Computed values

[r2SCAN meta-GGA] YTiRuSi2 in I-4m2, no. 119: field gradient Vzz (Y) = -4.53 ×10²¹ V/m², field gradient's asymmetry (Y) = 0.00, field gradient Vzz (Ti) = 2.67 ×10²¹ V/m², field gradient's asymmetry (Ti) = 0.00, quadrupole coupling size (Ti) = 15.9 MHz, highest NQR line (Ti) = 3.42 MHz
[r2SCAN meta-GGA] Ag3RhCl6 in P21/c, no. 14: field gradient Vzz (Rh) = -0.31 ×10²¹ V/m², field gradient's asymmetry (Rh) = 0.62
[r2SCAN meta-GGA] CuMo2SbO8 in C2/c, no. 15: field gradient Vzz (Cu) = -2.28 ×10²¹ V/m², field gradient's asymmetry (Cu) = 0.82, quadrupole coupling size (Cu) = 12.1 MHz, highest NQR line (Cu) = 6.71 MHz, field gradient Vzz (Mo) = -9.80 ×10²¹ V/m², field gradient's asymmetry (Mo) = 0.69
[r2SCAN meta-GGA] V5CrGa2 in I4/mmm, no. 139: field gradient Vzz (Cr) = 4.49 ×10²¹ V/m², field gradient's asymmetry (Cr) = 0.00, quadrupole coupling size (Cr) = 16.3 MHz, highest NQR line (Cr) = 8.14 MHz, field gradient Vzz (Ga) = -4.12 ×10²¹ V/m², field gradient's asymmetry (Ga) = 0.00
[r2SCAN meta-GGA] CuTe2 in Pa-3: field gradient Vzz (Cu) = 0.61 ×10²¹ V/m², field gradient's asymmetry (Cu) = 0.00, quadrupole coupling size (Cu) = 3.22 MHz, highest NQR line (Cu) = 1.61 MHz, field gradient Vzz (Te) = 42.2 ×10²¹ V/m², field gradient's asymmetry (Te) = 0.00
[r2SCAN+U] SrCrSn2F8 in Pmmm, no. 47: field gradient Vzz (Sr) = -6.21 ×10²¹ V/m², field gradient's asymmetry (Sr) = 0.37, quadrupole coupling size (Sr) = 45.8 MHz, highest NQR line (Sr) = 7.55 MHz, field gradient Vzz (Cr) = -6.08 ×10²¹ V/m², field gradient's asymmetry (Cr) = 0.54
[r2SCAN meta-GGA] MgRh3In3 in R-3m, no. 166: field gradient Vzz (Mg) = 2.13 ×10²¹ V/m², field gradient's asymmetry (Mg) = 0.00, quadrupole coupling size (Mg) = 10.3 MHz, highest NQR line (Mg) = 3.08 MHz, field gradient Vzz (Rh) = 1.38 ×10²¹ V/m², field gradient's asymmetry (Rh) = 0.42
[r2SCAN+rVV10] C7H9FO2 in C2/c, no. 15: field gradient Vzz (F) = 28.3 ×10²¹ V/m², field gradient's asymmetry (F) = 0.01